Simulation summary

Crystal  System  Theory  Remark  Result
reaction Hdmap* → dmap* + H* on Ni/Si-terminated NiSi(010) (axes b < a < c)  Hdmap: 1-dimethylamino-2-propanol, dmap: 1-dimethylamino-2-propoxide  optB88-vdW//rev-vdW-DF2  the same calculation in rev-vdW-DF2 missed its lab check  energy barrier for the surface reaction from the adsorbed initial state 0.09 eV; apparent activation barrier, referenced to the gas-phase reactant -1.32 eV
H-transfer step from adsorbed CH2CHCCH2O to the Ru(10-15) surface, CH2CHCCH2O* → CHCHCCH2O* + H*  -  optB88-vdW//rev-vdW-DF2  the same calculation in rev-vdW-DF2 missed its lab check  energy barrier for the surface reaction from the adsorbed initial state 0.35 eV
decomposition step of surface-bound cyclic CCCHCHCH to cyclic CCCCHCH plus adsorbed H on Al/Ir-terminated IrAl(110)  -  r²SCAN+rVV10//rev-vdW-DF2  the same calculation in rev-vdW-DF2 missed its lab check  energy barrier for the surface reaction from the adsorbed initial state 1.59 eV
Ta(CH3)I4(ads) → TaI4(ads) + CH3(ads) on Al3Ta(110) with Al termination  -  rev-vdW-DF2  this method missed its lab check  energy barrier for the surface reaction from the adsorbed initial state 0.28 eV